Computed values

With r²SCAN on r²SCAN+rVV10 geometries, we obtain for reacted C2H4 (split into C2H2 (on Ta) and 2 × H (on Ta)) on clean Ta(110) surface (areal coverage of 0.81 per square nanometer) (remark: other products may be lower) a work function with the adsorbate present of 4.55 eV.